DFT results

- Cu₂SnTe₃ (101)/hexagonal boron nitride (0001): r2SCAN+rVV10 shortest distance across the interface 3.21 angstrom, dipole-induced potential shift at the interface 0.265 eV
- tantalum phosphide (001)/CaGeN₂ (110): r2SCAN+rVV10 shortest distance across the interface 1.95 angstrom, dipole-induced potential shift at the interface 1.82 eV
- Gd₃BiO₃ (100)/germanium (100): r2SCAN+rVV10 shortest distance across the interface 2.78 angstrom, dipole-induced potential shift at the interface -1.72 eV
- Ni₃Sn₄ (001)/tetragonal hafnium oxide (100): r2SCAN+rVV10 shortest distance across the interface 2.03 angstrom, dipole-induced potential shift at the interface 0.956 eV
- Fm-3m Co2MnSi(110) on Pnma CaSnO3(100): r2SCAN+rVV10 shortest distance across the interface 1.78 angstrom, dipole-induced potential shift at the interface 0.669 eV
- chromium dioxide (100)/strontium selenide (100): r2SCAN+rVV10 shortest distance across the interface 2.39 angstrom, dipole-induced potential shift at the interface 1.69 eV
- hexagonal niobium nitride (101̄0)/cobalt(II) fluoride (110): r2SCAN+rVV10 shortest distance across the interface 2.16 angstrom, dipole-induced potential shift at the interface -0.763 eV
- Ti₃AlN (111)/strontium zinc oxide (001): r2SCAN+rVV10 shortest distance across the interface 1.84 angstrom, dipole-induced potential shift at the interface 1.45 eV